Calculated properties

At the DFT (PBEsol) level, rhombohedral CdFeOS (#160) (under uniaxial strain of -1.5% in the [0001] direction) shows a cell length a of 3.307 Å, a unit cell dimension c of 17.65 Å, a density of 6.446 g/cm3, an average nearest-neighbour interatomic distance of 2.303 Å, a minimum first-shell coordination distance d_min of Fe of 2.242 Å and a maximum first-shell bond length around iron of 2.370 Å.
According to DFT (PBEsol), orthorhombic MoAg (#65) (under uniaxial strain of +2% in the [001] direction) has a cell length a of 3.524 Å, a b lattice parameter of 3.899 Å, a unit cell dimension c of 4.593 Å, a density of 10.73 g/cm3, an average nearest-neighbour interatomic distance of 2.628 Å and a minimum first-shell coordination distance d_min of Ag of 2.628 Å.
At the DFT (PBE) level, tetragonal CaNiSb (#109) shows a cell length a of 4.305 Å and a unit cell dimension c of 44.66 Å.
At the DFT (PBE) level, cubic Mo3Fe3C (#227) shows a cell length a of 11.03 Å. In the lab, it shows a = 11.1 Å (E9_3).
At the DFT (PBE) level, monoclinic CoNiGeSi (#4) shows a cell length a of 4.579 Å, a b lattice parameter of 4.559 Å, a unit cell dimension c of 4.589 Å, a density of 7.570 g/cm3, an average nearest-neighbour interatomic distance of 2.373 Å and a lattice angle β of the conventional cell of 90.51 degrees.
According to DFT (PBEsol), trigonal Mo2IrCo (#156) ((0001) biaxial strain, ε = +0.5%) has a cell length a of 2.723 Å, a unit cell dimension c of 8.694 Å, a density of 13.17 g/cm3, an average nearest-neighbour interatomic distance of 2.589 Å, a minimum first-shell coordination distance d_min of Ir of 2.606 Å and a maximum first-shell bond length around iridium of 2.723 Å.
At the DFT (PBEsol) level, Sn2Si3C4Ge (R3m) (-0.5% biaxial strain in the (0001) plane) shows a cell length a of 3.400 Å, a unit cell dimension c of 42.78 Å, a density of 5.146 g/cm3, an average nearest-neighbour interatomic distance of 1.992 Å, a minimum first-shell coordination distance d_min of Ge of 2.256 Å and a maximum first-shell bond length around germanium of 2.256 Å.
According to DFT (PBE), In5P4As (I-4m2) has a cell length a of 4.249 Å, a unit cell dimension c of 29.98 Å, a density of 4.744 g/cm3 and an average nearest-neighbour interatomic distance of 2.594 Å.